Task: estimate the rev-vdW-DF2 result for an ordered monolayer of the alkyne C8H6 (R-C≡CH → RCC* + ½ H2, R = phenyl) on pristine Ag(111) (3.47 molecules/nm², 1 per cell) (remark: this kind of calculation missed its lab check; such tilts were far too large).
Answer: tail-group tilt (from surface normal) 37 degrees